PBEsol gives Si: silicon with 2 B and 1 F added, and 1 Si removed, in charge state −1, structure a1487e an energy relative to the starting structure of -1.48 eV.